{"formula": "beta-Ga2O3", "case": "Ge_Ga–O_i, charge 0, spin 1/2, on the Ga site with 4 O at a mean 1.84 Å, about C1 symmetry, nucleus: Ge with 5 O at 1.79 to 1.88 Å, part of the defect, 1.88 Å from the atom with the most spin", "xc": "PBEsol on HSE06 geometries", "remark": "this charge is never the stable one", "quadrupole coupling eQVzz/h of ⁷³Ge [MHz]": -22.5, "net spin on the atom (in its Voronoi cell) [electrons]": 0.000}
{"formula": "alpha-quartz GeO2", "sg": "P3121", "case": "vacancy of Ge next to a vacancy of O, charge +1, spin 1/2, about C1 symmetry, nucleus: Ge with 4 O at 1.70 to 1.92 Å, part of the defect, 4.25 Å from the atom with the most spin", "xc": "r²SCAN on HSE06 geometries", "quadrupole coupling eQVzz/h of ⁷³Ge [MHz]": -63.5, "net spin on the atom (in its Voronoi cell) [electrons]": 0.000}
{"formula": "cubic In2O3", "case": "Ge_In–Mg_In, charge +1, spin 1/2, on the In site with 6 O at a mean 2.18 Å and the In site with 6 O at a mean 2.19 Å, about C1 symmetry, nucleus: Ge with 6 O at 1.91 to 1.98 Å, part of the defect, 5.12 Å from the atom with the most spin", "xc": "HSE", "remark": "a lower, rearranged state exists", "quadrupole coupling eQVzz/h of ⁷³Ge [MHz]": -11.9, "field-gradient asymmetry η": 0.46, "net spin on the atom (in its Voronoi cell) [electrons]": 0.000}
{"formula": "sapphire (Al2O3)", "case": "Ge_Al–Zr_Al, charge -1, spin 1/2, about C3 symmetry, nucleus: Ge with 3 O at 2.00 to 2.01 Å, part of the defect and with the most spin", "xc": "r²SCAN on HSE06 geometries", "quadrupole coupling eQVzz/h of ⁷³Ge [MHz]": 132, "net spin on the atom (in its Voronoi cell) [electrons]": 0.406}
{"formula": "2H-AlN", "case": "Ga_Al–Ge_Al, charge 0, spin 1/2, about Cs symmetry, nucleus: Ge with 4 N at 1.96 to 1.99 Å, part of the defect and with the most spin", "xc": "PBEsol on HSE06 geometries", "remark": "this charge is never the stable one", "quadrupole coupling eQVzz/h of ⁷³Ge [MHz]": 7.69, "net spin on the atom (in its Voronoi cell) [electrons]": 0.232}
{"formula": "alpha-quartz SiO2", "sg": "P3221", "case": "Ga on Si's site next to Ge on Si's site, charge +1, spin 1, about C1 symmetry, nucleus: Ge with 4 O at 1.70 to 1.83 Å, part of the defect, 1.83 Å from the atom with the most spin", "xc": "r²SCAN on HSE06 geometries", "quadrupole coupling eQVzz/h of ⁷³Ge [MHz]": -45.5, "net spin on the atom (in its Voronoi cell) [electrons]": -0.012}
{"formula": "monoclinic ZrO2", "sg": "P21/c", "case": "F on O's site next to Ge on Zr's site, charge 0, spin 1/2, on the O site with 3 Zr at a mean 2.09 Å, about C1 symmetry, nucleus: Ge with 4 O at 1.83 to 2.23 Å, part of the defect and with the most spin", "xc": "PBEsol on HSE06 geometries", "remark": "this charge is never the stable one", "quadrupole coupling eQVzz/h of ⁷³Ge [MHz]": 26.2, "net spin on the atom (in its Voronoi cell) [electrons]": 0.418}
{"formula": "wurtzite GaN", "sg": "P63mc", "case": "Ge on Ga's site next to Mn on Ga's site, charge +1, spin 2, about C1 symmetry, nucleus: Ge with 4 N at 1.85 to 1.89 Å, part of the defect, 3.24 Å from the atom with the most spin", "xc": "r²SCAN on HSE06 geometries", "quadrupole coupling eQVzz/h of ⁷³Ge [MHz]": 9.41, "net spin on the atom (in its Voronoi cell) [electrons]": 0.011}